First-principles data

α-cristobalite SiO₂(101) surface with 4.9 single silanol groups per nm², band of the bend of HfH bonded to four O (one mode per cell) at the reacting site after the step O-Hf(OMe)3* → O-HfH(OMe)2* + H2C=O (earlier: Hf(OMe)4 monomer binds at O-H and loses OMe as MeOH), 1.6 nm² surface cell
functional: rev-vdW-DF2
remark: such values missed their lab check in r2SCAN+rVV10; the product may have lower forms
harmonic frequency: 622 cm⁻¹

wurtzite GaN in P63mc, Mg on Ga's site next to Si on Ga's site, charge 0, C1 symmetry, local vibrational mode: the 8th highest of 9, in a phonon gap
functional: DFT-r2SCAN
remark: its lab check passed, but had no case like this
harmonic vibrational frequency: 400 cm⁻¹
wavenumber ν̃ in the harmonic approximation (Si-30 replacing Si-28 on the defect's Si site): 395 cm⁻¹

β-Si₃N₄(0001) surface terminated with 6.0 NH₂ and 6.0 NH per nm², band of the symmetric N-H stretch of weakly hydrogen-bonded NH2 bonded to Si (3 modes per cell) at the reacting site before the step N-H* + RuCp2 → N-Ru(C5H5)* + CpH, 1.5 nm² surface cell
functional: r2SCAN+rVV10
remark: such values missed their lab check in r2SCAN+rVV10
intensity-weighted centroid of the harmonic frequencies: 3498 cm⁻¹
harmonic wavenumber with deuterium substituted for hydrogen: 2529 cm⁻¹

otherwise H-covered Si(111), band of the Si-H stretch of SiH bonded to three Si (one mode per cell) at the reacting site after the step BH3(g) → BH2* + H* (at two neighbouring top atoms (bare Si and bare Si)), 1.2 nm² cell
functional: rev-vdW-DF2
remark: the product may have lower forms
harmonic frequency: 2073 cm⁻¹

clean (110) surface of molybdenum, band of the Mo-C stretch of CH3 bonded to In and Mo (one mode per cell) at the reacting site after the step InMe3 → InMe2* + Me*, 1.1 nm² surface cell
functional: rev-vdW-DF2
remark: such values missed their lab check in r2SCAN+rVV10; the product may have lower forms
harmonic frequency: 317 cm⁻¹

bare Ru(0001), band of the bend of CH bonded to two C and Ru (the 7th highest in wavenumber of 7 such; 6 modes per cell) at the reacting site after the step RuCp2 → Ru(C5H5)* + C5H5*, 1.0 nm² cell
functional: DFT-PBEsol
remark: such values missed their lab check in r2SCAN+rVV10; the product may have lower forms
intensity-weighted centroid of the harmonic frequencies: 755 cm⁻¹

sapphire (aluminum oxide), Y_Al-Oᵢ associate, charge 0, C1 symmetry, local vibrational mode: the highest of 2, mainly a stretch of O-O
functional: RPBE at r2SCAN's lattice
remark: its lab check passed, but had no case like this
harmonic vibrational frequency: 1064 cm⁻¹

(1̄11) facet of monoclinic HfO₂ hydroxylated to 2.3 terminal and 2.3 bridging OH sites per nm², band of the symmetric Ru-C stretch of CH bonded to two C and Ru (one mode per cell) at the reacting site after the step O-H* + RuCp2 → O-Ru(C5H5)* + CpH, 1.3 nm² surface cell
functional: DFT-PBEsol
remark: such values missed their lab check in r2SCAN+rVV10; the product may have lower forms
harmonic frequency: 404 cm⁻¹

cubic diamond (carbon), Sn_C-Cᵢ associate, charge +1, Cs symmetry, local vibrational mode: the 3rd highest of 4 found about its light atoms, mostly of atoms other than the defect's C
functional: DFT-r2SCAN
remark: the defect has a further local mode, which wasn't calculated
harmonic vibrational frequency: 1412 cm⁻¹

amorphous InGaZnO₄ with a surface OH density of 6.9 nm⁻², band of the O-H stretch of OH bonded to Ga (the higher in wavenumber of 2 such; one mode per cell) at the reacting site after the step O-GaMe2* + H2O → O-GaMe(OH)* + CH4 (earlier: GaMe3 binds at O-H and loses Me as CH4), 1.2 nm² surface cell
functional: DFT-PBEsol
remark: such values missed their lab check in r2SCAN+rVV10; one small patch, and a learned potential made the glass; the product may have lower forms
harmonic frequency: 3704 cm⁻¹